DFT results

With r²SCAN, we obtain for Se at the N position (Se_N) in CuBC4N4 [P-43m] (1 in 16) a computed largest energy gap near the Fermi level of 1.501 eV and a computed energy gap between occupied and unoccupied states of 0.000 eV.
Calculations on InGa4Al3Sb8 [R3m] with HSE yield a computed largest energy gap near the Fermi level of 0.761 eV and a computed energy gap between occupied and unoccupied states of 0.761 eV.
With r2SCAN+D3(BJ), we obtain for Hf at the Y position (Hf_Y) in YRhH6 [R-3m] (1 in 8) a computed largest energy gap near the Fermi level of 1.119 eV and a computed energy gap between occupied and unoccupied states of 0.000 eV.
Calculations on Ag at the Cu position (Ag_Cu) in Cu2InAlTe4 [I-42m] (25% Ag) with AM05 yield a computed largest energy gap near the Fermi level of 0.238 eV and a computed energy gap between occupied and unoccupied states of 0.238 eV.